At the scalar-relativistic r2SCAN level, a pair of neutral Mg and Ta atoms in vacuum (minimum-energy electronic state among those found) shows an ε_HOMO(R = 2 Å) of -3.81 eV, an ε_HOMO(R = 2.2 Å) of -3.79 eV, an ε_HOMO(R = 2.4 Å) of -3.74 eV and an ε_HOMO(R = 2.6 Å) of -3.64 eV.
According to scalar-relativistic r2SCAN, a pair of neutral Ar and Sr atoms in vacuum (minimum-energy electronic state among those found) has an ε_HOMO(R = 1.2 Å) of -3.15 eV, an ε_HOMO(R = 1.3 Å) of -3.25 eV, an ε_HOMO(R = 1.4 Å) of -3.26 eV, an ε_HOMO(R = 1.5 Å) of -3.15 eV, an ε_HOMO(R = 1.6 Å) of -3.10 eV and an ε_HOMO(R = 1.8 Å) of -3.07 eV.
At the scalar-relativistic r2SCAN level, a pair of neutral V and Pd atoms in vacuum (minimum-energy electronic state among those found) shows an ε_HOMO(R = 0.25 Å) of -2.12 eV, an ε_HOMO(R = 0.3 Å) of -3.91 eV, an ε_HOMO(R = 0.35 Å) of -3.63 eV, an ε_HOMO(R = 0.4 Å) of -3.39 eV, an ε_HOMO(R = 0.45 Å) of -3.30 eV and an ε_HOMO(R = 0.5 Å) of -3.05 eV.
According to scalar-relativistic r2SCAN, a pair of neutral Na and Y atoms in vacuum (minimum-energy electronic state among those found) has an ε_HOMO(R = 1.1 Å) of -3.28 eV, an ε_HOMO(R = 1.2 Å) of -2.95 eV, an ε_HOMO(R = 1.3 Å) of -2.76 eV, an ε_HOMO(R = 1.4 Å) of -2.69 eV, an ε_HOMO(R = 1.5 Å) of -2.83 eV and an ε_HOMO(R = 1.6 Å) of -3.01 eV.
According to scalar-relativistic r2SCAN, a pair of neutral Fe and Ni atoms in vacuum (minimum-energy electronic state among those found) has an ε_HOMO(R = 2 Å) of -2.99 eV.
According to scalar-relativistic r2SCAN, an isolated pair of neutral Cr and Pd atoms (lowest electronic state found) has an ε_HOMO(R = 0.25 Å) of -1.32 eV, an ε_HOMO(R = 0.3 Å) of -4.12 eV, an ε_HOMO(R = 0.35 Å) of -3.73 eV, an ε_HOMO(R = 0.4 Å) of -3.79 eV, an ε_HOMO(R = 0.45 Å) of -4.12 eV and an ε_HOMO(R = 0.5 Å) of -3.79 eV.
At the scalar-relativistic r2SCAN level, a pair of neutral Na and Ge atoms in vacuum (minimum-energy electronic state among those found) shows an ε_HOMO(R = 0.45 Å) of -5.34 eV, an ε_HOMO(R = 0.5 Å) of -5.94 eV, an ε_HOMO(R = 0.6 Å) of -5.40 eV, an ε_HOMO(R = 0.7 Å) of -5.00 eV, an ε_HOMO(R = 0.8 Å) of -4.31 eV and an ε_HOMO(R = 0.9 Å) of -4.02 eV.
According to scalar-relativistic r2SCAN, an isolated pair of neutral B and Te atoms (lowest electronic state found) has an ε_HOMO(R = 0.45 Å) of -2.67 eV, an ε_HOMO(R = 0.5 Å) of -2.58 eV, an ε_HOMO(R = 0.6 Å) of -2.21 eV, an ε_HOMO(R = 0.7 Å) of -1.89 eV, an ε_HOMO(R = 0.8 Å) of -1.94 eV and an ε_HOMO(R = 0.9 Å) of -2.31 eV.
According to scalar-relativistic r2SCAN, a pair of neutral Cu and Ag atoms in vacuum (minimum-energy electronic state among those found) has an ε_HOMO(R = 1.3 Å) of -4.00 eV, an ε_HOMO(R = 1.4 Å) of -4.02 eV, an ε_HOMO(R = 1.5 Å) of -4.15 eV, an ε_HOMO(R = 1.6 Å) of -4.33 eV, an ε_HOMO(R = 1.8 Å) of -4.68 eV and an ε_HOMO(R = 2 Å) of -4.89 eV.
According to scalar-relativistic r2SCAN, a pair of neutral Ne and Mn atoms in vacuum (minimum-energy electronic state among those found) has an ε_HOMO(R = 1.5 Å) of -4.13 eV, an ε_HOMO(R = 1.6 Å) of -4.05 eV, an ε_HOMO(R = 1.8 Å) of -3.99 eV, an ε_HOMO(R = 2 Å) of -4.02 eV, an ε_HOMO(R = 2.2 Å) of -4.11 eV and an ε_HOMO(R = 2.4 Å) of -4.21 eV.
At the scalar-relativistic r2SCAN level, a pair of neutral P and Mo atoms in vacuum (minimum-energy electronic state among those found) shows an ε_HOMO(R = 1.8 Å) of -4.89 eV and an ε_HOMO(R = 2 Å) of -5.15 eV.
At the scalar-relativistic r2SCAN level, a pair of neutral N and K atoms in vacuum (minimum-energy electronic state among those found) shows an ε_HOMO(R = 0.1 Å) of -3.27 eV, an ε_HOMO(R = 0.125 Å) of -2.34 eV, an ε_HOMO(R = 0.15 Å) of -1.89 eV, an ε_HOMO(R = 0.2 Å) of -1.79 eV, an ε_HOMO(R = 0.25 Å) of -2.03 eV and an ε_HOMO(R = 0.3 Å) of -2.19 eV.
At the scalar-relativistic r2SCAN level, a pair of neutral Cu and Hf atoms in vacuum (minimum-energy electronic state among those found) shows an ε_HOMO(R = 1.4 Å) of -3.54 eV, an ε_HOMO(R = 1.5 Å) of -4.11 eV, an ε_HOMO(R = 1.6 Å) of -4.09 eV, an ε_HOMO(R = 1.8 Å) of -3.63 eV, an ε_HOMO(R = 2 Å) of -3.72 eV and an ε_HOMO(R = 2.2 Å) of -3.71 eV.
At the scalar-relativistic r2SCAN level, a pair of neutral Ga and Br atoms in vacuum (minimum-energy electronic state among those found) shows an ε_HOMO(R = 2 Å) of -6.04 eV.
According to scalar-relativistic r2SCAN, an isolated pair of neutral P and W atoms (lowest electronic state found) has an ε_HOMO(R = 1.2 Å) of -3.69 eV, an ε_HOMO(R = 1.3 Å) of -4.64 eV, an ε_HOMO(R = 1.4 Å) of -4.18 eV, an ε_HOMO(R = 1.5 Å) of -4.77 eV, an ε_HOMO(R = 1.6 Å) of -4.70 eV and an ε_HOMO(R = 1.8 Å) of -4.81 eV.
According to scalar-relativistic r2SCAN, a pair of neutral Ni and Zr atoms in vacuum (minimum-energy electronic state among those found) has an ε_HOMO(R = 2 Å) of -3.63 eV.